DFT results

crystal  system  method  remark  ΔE$_{rxn}$ for passivation at E$_F$ = (E$_C$ + E$_V$)/2 of GaN (molecular F$_2$ reservoir, negative = exothermic) [eV]  ΔE$_r$ of passivation by HF releasing 1/2 H$_2$ (ΔE$_r$ < 0 exothermic), E$_F$ = midgap of GaN [eV]
an O vacancy with added F near the interface of SiO2 on the polar faces of GaN  1.4 Å into the amorphous SiO2 from interface 2, the N face, (000-1), of GaN against SiO2  r²SCAN  one site in one model; includes a wider rearrangement of the stack; not checked against measurements  -3.79  -0.97